Task: estimate the HSE06 ΔSCF on r²SCAN+rVV10 geometries result for a surface Ga atom (bonded to 3 N, and to F of the adsorbate; 0.1 Å below the adsorbate-free surface's top heavy atom; Ga-N 1.83 to 1.93 Å, Ga-adsorbate F 1.98 Å) beside intact adsorbed WF6 on bare GaN (10-10) substrate (adsorbed at an areal density of 1.01/nm²) (remark: its lab check passed, but had no case like this; partly dissociated, with a bond stretched by over 18%).
Answer: Ga 2p3/2 BE shift from the substrate signal 0.58 eV